{"compound": "Ba2FePtO6", "space_group": "Fm-3m, #225", "system": "+0.8% isotropic strain within the (110) plane", "method": "MACE-MPA-0 (machine-learned potential)", "volume per atom [Å3/atom]": 14}
{"compound": "Pb2Hg3SeTe4", "space_group": "Immm, #71", "method": "vdW-DF2", "calculated VBM–CBM gap [eV]": 0.0}